First-principles data

ordered GaAs₀.₃₇₅Sb₀.₆₂₅ (P1) was studied in N12, where its electronic density of states near the Fermi level (within about 0.4 eV) equals 0.050 states/eV per atom.

Br substituting for Se in Pd3Se (Cmcm) (1 in 8) was studied in DFT-PBEsol, where its electronic density of states near the Fermi level (within about 0.4 eV) equals 0.592 states/eV per atom.

Within DFT-r2SCAN, Cu on the Pd site (site 2 of 4) in Pd₉AgSn₂ (P4/mmm) (1 of 18 replaced) is found to have an electronic density of states near the Fermi level (within about 0.4 eV) of 0.631 states/eV per atom.

A neutral Ti self-interstitial in Ti₄MnSe₈ (I4̄m2) (26-atom supercell) was studied in DFT-PBEsol, where its electronic density of states near the Fermi level (within about 0.4 eV) equals 0.667 states/eV per atom, its spin polarisation near the Fermi level equals 7.58 %, its total spin magnetic moment of the cell equals 11.27 μB and its maximum spin magnetic moment on a single atom equals 4.058 μB.

Ta₃W₄N₇ (P6̄m2) was studied in DFT-PBEsol, where its electronic density of states near the Fermi level (within about 0.4 eV) equals 0.407 states/eV per atom, its Hill shear modulus equals 206.0 GPa, its Hill Young's modulus EH equals 524.5 GPa, its C11 equals 676.9 GPa, its C12 equals 191.5 GPa and its C13 equals 245.3 GPa.

PtIn₅ (I4/mcm) was studied in DFT-r2SCAN, where its electronic density of states near the Fermi level (within about 0.4 eV) equals 0.249 states/eV per atom.

Within rVV10, Hf₃Ta₂S₂Se₈ (P1) is found to have an electronic density of states near the Fermi level (within about 0.4 eV) of 0.320 states/eV per atom.

A neutral vacant Cu site (site 3 of 3) in Ni₂Cu₅Al (Pbam) (32-atom supercell) was studied in SOGGA, where its electronic density of states near the Fermi level (within about 0.4 eV) equals 0.357 states/eV per atom.

A neutral vacant Al site in YGa₆Al (P4/mmm) (64-atom supercell) was studied in DFT-PBEsol, where its electronic density of states near the Fermi level (within about 0.4 eV) equals 0.401 states/eV per atom.

Hf₂NbTe₂ (I4/mmm) was studied in optPBE-vdW, where its electronic density of states near the Fermi level (within about 0.4 eV) equals 0.524 states/eV per atom.

V substituting for Mo in Ta2MoPd (P4/mmm) (1 in 8) was studied in r2SCAN+rVV10, where its electronic density of states near the Fermi level (within about 0.4 eV) equals 0.791 states/eV per atom.

Within OFR2, Zr2Ni12Si7 (P-3) is found to have an electronic density of states near the Fermi level (within about 0.4 eV) of 0.532 states/eV per atom.

A neutral In self-interstitial in In₇Sn₂ (P3̄1m) (27-atom supercell) was studied in DFT (LDA), where its electronic density of states near the Fermi level (within about 0.4 eV) equals 0.475 states/eV per atom.

Within DFT-PBEsol, Ca₂GdO₃ (C2/m) is found to have an electronic density of states near the Fermi level (within about 0.4 eV) of 0.341 states/eV per atom and a maximum spin magnetic moment on a single atom of 6.844 μB.

Within MS-PBEl, a neutral He interstitial defect in Ti₂AgAl₃ (R3̄m) (24-atom supercell) is found to have an electronic density of states near the Fermi level (within about 0.4 eV) of 0.602 states/eV per atom and a spin polarisation near the Fermi level of -20.74 %.

Within BEEF-vdW, Ba on the La site in La₂Ni₂Au (Cmmm) (x_Ba = 12.5%) is found to have an electronic density of states near the Fermi level (within about 0.4 eV) of 0.783 states/eV per atom.

Within r2SCAN+SOC, P substituting for Sb in BaLaPd2Sb2 (P-3m1) (1 in 8) (remark: doubtful) is found to have an electronic density of states near the Fermi level (within about 0.4 eV) of 0.384 states/eV per atom.

A neutral Sr vacancy in Sr2CaZn3Sn4 (P-4m2) (30-atom cell) was studied in DFT-r2SCAN, where its electronic density of states near the Fermi level (within about 0.4 eV) equals 0.331 states/eV per atom.

A neutral vacant Hf site (next to 6 C) in Hf₄BC₃ (Pm3̄m) (32-atom supercell) was studied in DFT-PBEsol, where its electronic density of states near the Fermi level (within about 0.4 eV) equals 0.346 states/eV per atom.

Within optB88-vdW, Bi on the Sn site in IrSn₂ (Fm3̄m) (1 of 16 replaced) is found to have an electronic density of states near the Fermi level (within about 0.4 eV) of 0.436 states/eV per atom.

Within DFT-PBEsol, Mg on the Mn site in VMnFeCo (F4̄3m) (1 of 8 replaced) (remark: doubtful) is found to have an electronic density of states near the Fermi level (within about 0.4 eV) of 0.775 states/eV per atom, a spin polarisation near the Fermi level of -17.43 %, a total spin magnetic moment of the cell of 34.07 μB and a maximum spin magnetic moment on a single atom of 2.232 μB.

I on the S site (site 3 of 6) in HfTaSnS₆ (P3m1) (1 of 24 replaced) was studied in HISS, where its electronic density of states near the Fermi level (within about 0.4 eV) equals 0.265 states/eV per atom.

Within HSE12, a neutral vacant vanadium site in TiVSi₄ (C2/m) (36-atom supercell) is found to have an electronic density of states near the Fermi level (within about 0.4 eV) of 0.219 states/eV per atom.

TiCu₇Al₅ (C2) was studied in DFT-HSE06, where its electronic density of states near the Fermi level (within about 0.4 eV) equals 0.255 states/eV per atom.

Within optB86b-vdW, Sb on the Ge site (site 2 of 8) in Co₃Ni₅Ge₈ (Pm) (1 of 16 replaced) is found to have an electronic density of states near the Fermi level (within about 0.4 eV) of 0.398 states/eV per atom.

Within MS-B86bl, Cl substituting for O in ScO (P63/mmc) (1 in 18) is found to have an electronic density of states near the Fermi level (within about 0.4 eV) of 0.335 states/eV per atom.

Within GFN1-xTB (tight binding), ordered W₃Se₀.₅S₁.₅ (Amm2) is found to have an electronic density of states near the Fermi level (within about 0.4 eV) of 0.695 states/eV per atom.

Within DFT-PBEsol, Li on the Hf site in Co₂HfSi₂ (I4/mmm) (1 of 5 replaced) is found to have an electronic density of states near the Fermi level (within about 0.4 eV) of 0.504 states/eV per atom.

Within AM05, ZrMoZn₄ (F4̄3m) is found to have an electronic density of states near the Fermi level (within about 0.4 eV) of 0.664 states/eV per atom.

Within mBEEF, Ti substituting for Al (site 1 of 3) in WAl5 (P6322) (1 in 40) is found to have an electronic density of states near the Fermi level (within about 0.4 eV) of 0.221 states/eV per atom.

Within r2SCAN+SOC, a neutral Al-on-In antisite defect in Hf₉In₂Al (P4/mmm) (24-atom supercell) is found to have an electronic density of states near the Fermi level (within about 0.4 eV) of 0.819 states/eV per atom.

TaPt₁₂Al₃ (P4/mmm) was studied in DFT-PBEsol, where its electronic density of states near the Fermi level (within about 0.4 eV) equals 0.437 states/eV per atom.